{"formula": "a-InGaZnO4 cooled at a rate of 3 × 10¹² K/s", "case": "O atom (of those within 4 Å) whose 1s level changes most at interstitial H (charge -1)", "xc": "r2SCAN ΔSCF", "remark": "not checked against measurements; a learned potential made the glass; most sites include a lasting rearrangement of the glass; most sites probably have a lower form", "1σ spread of the O 1s core-level binding-energy shift over 31 sites [eV]": 0.40}